Calculated properties

Within MACE-MPA-0 (machine-learned potential), LaLuTi$_{2}$O$_{6}$ (P4/mmm) is found to have a volume of 12 A^3/atom. Within PET-OMat-S (machine-learned potential), TaCo$_{2}$ (Fd-3m) is found to have a longitudinal wave speed c$_{L}$ in a polycrystal of 5.292 km/s, a shear sound speed (polycrystalline) of 2.964 km/s and a θ$_{D}$ from elastic constants of 421.8 K. ordered Al$_{1.5}$Ga$_{0.5}$BN$_{3}$ (P1) (in the Al$_{3}$InB$_{2}$N$_{6}$ lattice) was studied in HSE06, where its calculated E$_{g}$^dir equals 5.393 eV. strontium monoxide (SrO) (P4/nmm) was studied in HSE06, where its calculated E$_{g}$^dir equals 4.718 eV. Experiment gives SrO (phase not stated) a smallest direct gap of 5.79 eV (2 K, at X).